{"compound": "Ce3NaRb4Se8", "space_group": "R-3m", "method": "HSE06", "computed band gap [eV]": 1.46}